Simulation summary

Formula & Symmetry & Theory & Result \\
\hline
Sr2Pd4InSb3 & P-4m2 & r2SCAN & unscreened Drude plasma frequency ħω_p 4.61 eV; lowest unscreened intraband plasma energy over electric-field directions 3.86 eV; lowest plasmon energy ħω_pl 12.22 eV; plasmonic quality factor −ε$_1$/ε$_2$ at 633 nm 0.62; solar absorptance of an opaque sample 40 %; VLT (10 nm film) 49 % \\
TaNbRhCu & Pmmm & r2SCAN & unscreened Drude plasma frequency ħω_p 6.28 eV; lowest unscreened intraband plasma energy over electric-field directions 6.10 eV; lowest plasmon energy ħω_pl 14.82 eV; plasmonic quality factor −ε$_1$/ε$_2$ at 633 nm 0.61; solar absorptance of an opaque sample 32 %; VLT (10 nm film) 22 % \\
Sc$_3$IrAl$_3$Ge$_2$ (scandium iridium aluminum germanide) & P-62m, hexagonal & r2SCAN & unscreened Drude plasma frequency ħω_p 2.78 eV; lowest unscreened intraband plasma energy over electric-field directions 2.64 eV; lowest plasmon energy ħω_pl 16.64 eV; solar absorptance of an opaque sample 52 %; VLT (10 nm film) 22 %; width of the photon-energy range with hyperbolic dispersion 0.00 eV \\
CaLaPd5As2 & P4/mmm & r2SCAN & unscreened Drude plasma frequency ħω_p 3.50 eV; lowest unscreened intraband plasma energy over electric-field directions 2.83 eV; lowest plasmon energy ħω_pl 11.51 eV; plasmonic quality factor −ε$_1$/ε$_2$ at 633 nm 0.14; solar absorptance of an opaque sample 43 %; VLT (10 nm film) 29 % \\
La4Rh7Bi6 & Im-3m & r2SCAN & unscreened Drude plasma frequency ħω_p 2.38 eV; lowest plasmon energy ħω_pl 13.74 eV; solar absorptance of an opaque sample 47 %; VLT (10 nm film) 31 %; average imaginary part of the interband relative permittivity (800–2500 nm) 37 \\
Ca6Sb2ON & Fm-3m & r2SCAN & unscreened Drude plasma frequency ħω_p 2.77 eV; lowest plasmon energy ħω_pl 7.08 eV; solar absorptance of an opaque sample 73 %; VLT (10 nm film) 83 %; average imaginary part of the interband relative permittivity (800–2500 nm) 4.8 \\
V$_5$MoSb$_2$ (vanadium molybdenum antimonide) & P-4m2, tetragonal & r2SCAN & unscreened Drude plasma frequency ħω_p 2.90 eV; lowest unscreened intraband plasma energy over electric-field directions 2.81 eV; lowest plasmon energy ħω_pl 20.62 eV; plasmonic quality factor −ε$_1$/ε$_2$ at 633 nm 0.02; solar absorptance of an opaque sample 38 %; VLT (10 nm film) 13 % \\
La$_2$Rh$_3$AuGe$_4$ (lanthanum rhodium gold germanide) & P-4m2, tetragonal & r2SCAN & unscreened Drude plasma frequency ħω_p 4.05 eV; lowest unscreened intraband plasma energy over electric-field directions 2.33 eV; lowest plasmon energy ħω_pl 14.96 eV; plasmonic quality factor −ε$_1$/ε$_2$ at 633 nm 0.21; solar absorptance of an opaque sample 41 %; VLT (10 nm film) 39 % \\
intermetallic GaSn & Pm-3m, cubic & r2SCAN & unscreened Drude plasma frequency ħω_p 11.62 eV; lowest plasmon energy ħω_pl 13.46 eV; plasmonic quality factor −ε$_1$/ε$_2$ at 633 nm 1.8; solar absorptance of an opaque sample 9 %; VLT (10 nm film) 9 %; average imaginary part of the interband relative permittivity (800–2500 nm) 43 \\
Pd$_2$AsO$_6$ & P4$_2$/mnm, tetragonal & r2SCAN & unscreened Drude plasma frequency ħω_p 2.50 eV; lowest unscreened intraband plasma energy over electric-field directions 1.71 eV; solar absorptance of an opaque sample 63 %; VLT (10 nm film) 56 %; width of the photon-energy range with hyperbolic dispersion 0.05 eV; average imaginary part of the interband relative permittivity (800–2500 nm) 14 \\
Ti$_3$NbIn$_2$N$_2$ (titanium niobium indium nitride) & P3m1, trigonal & r2SCAN & unscreened Drude plasma frequency ħω_p 3.32 eV; lowest unscreened intraband plasma energy over electric-field directions 2.19 eV; lowest plasmon energy ħω_pl 14.58 eV; solar absorptance of an opaque sample 46 %; VLT (10 nm film) 21 %; width of the photon-energy range with hyperbolic dispersion 0.00 eV \\
intermetallic ScNi$_4$Zn$_8$ & I4/mmm, tetragonal & r2SCAN & unscreened Drude plasma frequency ħω_p 5.15 eV; lowest unscreened intraband plasma energy over electric-field directions 4.09 eV; lowest plasmon energy ħω_pl 13.28 eV; solar absorptance of an opaque sample 35 %; VLT (10 nm film) 24 %; width of the photon-energy range with hyperbolic dispersion 0.00 eV \\
Ca$_7$SnGe$_2$N$_2$ & Cmmm, orthorhombic & r2SCAN & unscreened Drude plasma frequency ħω_p 1.98 eV; lowest unscreened intraband plasma energy over electric-field directions 0.53 eV; lowest plasmon energy ħω_pl 7.71 eV; solar absorptance of an opaque sample 64 %; VLT (10 nm film) 41 %; width of the photon-energy range with hyperbolic dispersion 0.30 eV \\
SrScCu2 & P4/mmm & r2SCAN & unscreened Drude plasma frequency ħω_p 4.48 eV; lowest unscreened intraband plasma energy over electric-field directions 3.81 eV; lowest plasmon energy ħω_pl 11.17 eV; plasmonic quality factor −ε$_1$/ε$_2$ at 633 nm 0.01; solar absorptance of an opaque sample 42 %; VLT (10 nm film) 41 % \\
BaPdBiSb (barium palladium bismuth antimonide) & Cmcm, orthorhombic & r²SCAN+rVV10 & unscreened Drude plasma frequency ħω_p 3.61 eV; lowest unscreened intraband plasma energy over electric-field directions 2.19 eV; lowest plasmon energy ħω_pl 10.87 eV; plasmonic quality factor −ε$_1$/ε$_2$ at 633 nm 0.11; solar absorptance of an opaque sample 45 %; VLT (10 nm film) 41 % \\
La$_8$AsSe$_4$S$_3$ & R-3m, rhombohedral & r²SCAN+rVV10 & unscreened Drude plasma frequency ħω_p 3.48 eV; lowest unscreened intraband plasma energy over electric-field directions 2.91 eV; lowest plasmon energy ħω_pl 2.03 eV; above-plasmon transparency window width 0.00 eV; plasmonic quality factor −ε$_1$/ε$_2$ at 633 nm 0.38; solar absorptance of an opaque sample 47 % \\
Sc3TaRh12 & P4/mmm & r2SCAN & unscreened Drude plasma frequency ħω_p 5.14 eV; lowest unscreened intraband plasma energy over electric-field directions 4.88 eV; lowest plasmon energy ħω_pl 9.76 eV; plasmonic quality factor −ε$_1$/ε$_2$ at 633 nm 0.60; solar absorptance of an opaque sample 32 %; VLT (10 nm film) 20 % \\
intermetallic IrCu$_2$Al$_4$ & Cmmm, orthorhombic & r2SCAN & unscreened Drude plasma frequency ħω_p 5.07 eV; lowest unscreened intraband plasma energy over electric-field directions 4.70 eV; lowest plasmon energy ħω_pl 18.37 eV; solar absorptance of an opaque sample 48 %; VLT (10 nm film) 26 %; width of the photon-energy range with hyperbolic dispersion 0.00 eV \\
intermetallic VNi$_2$Rh & Pmmn, orthorhombic & r2SCAN & unscreened Drude plasma frequency ħω_p 2.61 eV; lowest unscreened intraband plasma energy over electric-field directions 2.34 eV; lowest plasmon energy ħω_pl 10.86 eV; solar absorptance of an opaque sample 32 %; VLT (10 nm film) 7 %; width of the photon-energy range with hyperbolic dispersion 0.00 eV \\
intermetallic Mg$_3$PtAu$_2$Ga$_3$ & P-62m, hexagonal & r2SCAN & unscreened Drude plasma frequency ħω_p 5.51 eV; lowest unscreened intraband plasma energy over electric-field directions 5.45 eV; lowest plasmon energy ħω_pl 12.80 eV; plasmonic quality factor −ε$_1$/ε$_2$ at 633 nm 1.1; solar absorptance of an opaque sample 28 %; VLT (10 nm film) 28 % \\
intermetallic Ca$_2$AgIn$_5$ & I4/mmm, tetragonal & r2SCAN & unscreened Drude plasma frequency ħω_p 6.06 eV; lowest unscreened intraband plasma energy over electric-field directions 5.70 eV; lowest plasmon energy ħω_pl 11.41 eV; plasmonic quality factor −ε$_1$/ε$_2$ at 633 nm 1.5; solar absorptance of an opaque sample 19 %; VLT (10 nm film) 24 % \\
Ca3Pd7Ge4 & C2/m & r2SCAN & unscreened Drude plasma frequency ħω_p 3.14 eV; lowest unscreened intraband plasma energy over electric-field directions 2.78 eV; lowest plasmon energy ħω_pl 13.18 eV; plasmonic quality factor −ε$_1$/ε$_2$ at 633 nm 0.30; solar absorptance of an opaque sample 40 %; VLT (10 nm film) 30 % \\
intermetallic Mg$_2$ZnGa$_3$ & Fmmm, orthorhombic & r2SCAN & unscreened Drude plasma frequency ħω_p 7.29 eV; lowest unscreened intraband plasma energy over electric-field directions 6.90 eV; lowest plasmon energy ħω_pl 13.36 eV; plasmonic quality factor −ε$_1$/ε$_2$ at 633 nm 0.33; solar absorptance of an opaque sample 21 %; VLT (10 nm film) 9 % \\
Mn$_2$WSi (manganese tungsten silicide) & P4/mmm, tetragonal & r2SCAN & unscreened Drude plasma frequency ħω_p 3.65 eV; lowest unscreened intraband plasma energy over electric-field directions 3.04 eV; solar absorptance of an opaque sample 43 %; VLT (10 nm film) 11 %; width of the photon-energy range with hyperbolic dispersion 0.00 eV; average imaginary part of the interband relative permittivity (800–2500 nm) 23 \\